First-principles data

α-cristobalite SiO₂(101) with 4.9 Q³ silanols/nm², W atom (in CH3Cl3W; bonded to C and 3 Cl, and to O of the surface) of the adsorbed product of the step O-WCl4* + AlMe3 → O-WMeCl3* + AlMe2Cl (earlier: WCl5 binds at O-H and loses Cl as HCl), at a coverage of 0.61/nm² by r2SCAN+rVV10 (remark: the product may have lower forms) => W-C bond distance 2.08 Å, length of the shortest tungsten–chlorine bond 2.28 Å, length of the longest tungsten–chlorine bond 2.36 Å, bond length between adsorbate W and surface O 1.85 Å, vertical position with respect to the top non-H surface atom prior to adsorption 1.4 Å